compound, case, functional, remark, binding energy to a neighbouring Pd vacancy (positive if they attract) [eV]
Sb on Pd's site in amorphous Pd80Si20, mean over sites, RPBE on r2SCAN geometries, not checked against measurements; a learned potential made the glass; some hops differ from the host atom's; sites were chosen for an easy hop of the host's atom, 0.25